r²SCAN, for the best-conducting or the mean polarisation gives MnPdGe (P-62m) (remark: above a zero of ε1 at 2.45 eV that is too damped to count) a first plasmon energy Ep (best-conducting or mean polarisation) of 16.12 eV.
r²SCAN, for the best-conducting or the mean polarisation predicts that SnIn₂ (C2/m) has a first plasmon energy Ep (best-conducting or mean polarisation) of 11.68 eV.
r²SCAN, for the best-conducting or the mean polarisation gives NaB₆ (Pm3̄m) a first plasmon energy Ep (best-conducting or mean polarisation) of 2.26 eV.
r²SCAN, for the best-conducting or the mean polarisation gives HoMnGe (Pnma) (remark: above a zero of ε1 at 0.33 eV that is too damped to count) a first plasmon energy Ep (best-conducting or mean polarisation) of 15.65 eV.
r²SCAN+rVV10, for the best-conducting or the mean polarisation gives Bi₂Sn₂Hg (I4/mmm) (remark: above a zero of ε1 at 1.07 eV that is too damped to count) a first plasmon energy Ep (best-conducting or mean polarisation) of 12.89 eV.
r²SCAN, for the best-conducting or the mean polarisation predicts that Al₃Ni₂La₅ (Cmcm) (remark: above a zero of ε1 at 0.82 eV that is too damped to count) has a first plasmon energy Ep (best-conducting or mean polarisation) of 11.87 eV.
r²SCAN+rVV10, for the best-conducting or the mean polarisation predicts that Y5AlTe4 (I4/m) (remark: above a zero of ε1 at 1.32 eV that is too damped to count) has a first plasmon energy Ep (best-conducting or mean polarisation) of 15.61 eV.
r²SCAN, for the best-conducting or the mean polarisation gives Y₂SbSe (R3̄m) (remark: above a zero of ε1 at 1.39 eV that is too damped to count) a first plasmon energy Ep (best-conducting or mean polarisation) of 15.33 eV.
r²SCAN, for the best-conducting or the mean polarisation gives Y₄S₅ (I4/m) (wavelength: 633, thickness: 10) a first plasmon energy Ep (best-conducting or mean polarisation) of 2.09 eV.
r²SCAN, for the best-conducting or the mean polarisation gives Co2AlB2 (Cmmm) (remark: above a zero of ε1 at 1.32 eV that is too damped to count) a first plasmon energy Ep (best-conducting or mean polarisation) of 22.60 eV.
r²SCAN, for the best-conducting or the mean polarisation predicts that Zn₂IrSc₃ (P3̄m1) (remark: above a zero of ε1 at 1.36 eV that is too damped to count) has a first plasmon energy Ep (best-conducting or mean polarisation) of 13.89 eV.
r²SCAN, for the best-conducting or the mean polarisation gives La₃SbSe₂ (Immm) (remark: above a zero of ε1 at 1.49 eV that is too damped to count) a first plasmon energy Ep (best-conducting or mean polarisation) of 11.26 eV.